DFT results

Formula & Space group & System & Method & Computed electronic band gap [eV] \\
\hline
La$_{5}$NiTe$_{2}$(010) surface & Pbam & 18.8 Å film & DFT-r2SCAN & 0.00 \\